Simulation summary

cubic Al in Fm-3m, step kink (step edge ∥ [011]) on the (100) surface, non-reconstructed (29 -5 3) vicinal model, 11.4 Å between kinks, 10.3 Å terraces | LDA on rescaled PBEsol geometries (remark: the same calculation in r2SCAN+rVV10 missed its lab check; not converged with the slab's thickness or the k-mesh) | formation energy per kink 140 meV | inverse linear density of thermal kinks estimated at 25 °C with no kink–kink interaction 33 nm | inverse linear density of thermal kinks estimated at 200 °C with no kink–kink interaction 4.6 nm | inverse linear density of thermal kinks estimated at 400 °C with no kink–kink interaction 1.9 nm